Simulation summary

Task: estimate the EV93 result for the (110) surface of Ti2MoPd (Fm-3m) (4.4 Å film).
Answer: work function 3.7 eV

Task: estimate the rMS-RPBEl result for neutral Ti on the Na site (TiNa) in F₆Na₂Ti (P3̄1m, #162) (27-atom host supercell).
Answer: theoretical widest gap near the Fermi level 4.488 eV and theoretical gap between filled and empty levels 0.000 eV

Q: What does DFT (PBEsol) give for AlGaGeO₅ (Cmc2₁, #36)?
A: The formation energy is -2.2 eV per atom.

Q: What does BEEF-vdW give for Ga substituting for Zn (GaZn) in Pt₇Sr₃Zn₂ (C2/m, #12) (1 out of 6) (remark: doubtful: it includes the strain energy of another functional's geometry)?
A: The substitution energy is -0.4 eV.

Q: What does GFN1-xTB (tight binding) give for neutral B on the As site (BAs) (site 2 of 2) in AsB₃N₂ (P3m1, #156) (48-atom host supercell)?
A: The density of states within about 0.4 eV of the Fermi level is 0.046 states/eV per atom.

Task: estimate the rev-vdW-DF2 result for AuB₆Ni₁₁Sr (Cm, #8).
Answer: density of states within about 0.4 eV of the Fermi level 0.493 states/eV per atom

Q: What does MACE-MPA-0 (machine-learned potential) give for GaLa₂Pd₅Pt (Cm, #8)?
A: The transverse speed of sound in a polycrystal is 1.817 km/s and the elastic Debye temperature is 226.0 K.

Q: What does PBEsol+DMFT give for P substituting for Ti (PTi) in ramsdellite O₂Ti (1 out of 8)?
A: The largest lasting moment of a d shell in the paramagnet is 0.896 μB and the largest instantaneous moment of a d shell is 1.390 μB.

Task: estimate the AM05 result for a neutral vacant Bi site (VBi) in Ba₂BiKO (P4/mmm, #123) (40-atom simulation cell, with respect to the elemental phases) (remark: doubtful: it includes the strain energy of another functional's geometry).
Answer: formation energy 3.1 eV

Q: What does DFT (PBEsol) give for a neutral B interstitial in ScGe3 (Cmcm) (32-atom cell, Sc-rich)?
A: The formation energy is 1.3 eV.

Q: What does hybrid DFT (HSE06) give for the (010) surface of Bi2SSe2 (Pnma) (4.1 Å film)?
A: The mean distance to the nearest neighbour is 2.598 Å, the distance between the film's outermost nuclei is 2.955 Å and the shortest distance between two atoms is 2.534 Å.

Task: estimate the PET-OMat-S (machine-learned potential) result for the (100) surface of WTi3C4 (I4/mmm) (10.7 Å film).
Answer: surface energy 1.4 J/m²